a 4-layer stack of MoS2 in AbA BaB AcA CaC stacking, sites lettered from the bottom, anions in capitals; rev-vdW-DF2 (remark: not checked against measurements; this method probably binds layers somewhat too strongly); interlayer binding energy (per interface) 22.73 meV/Å²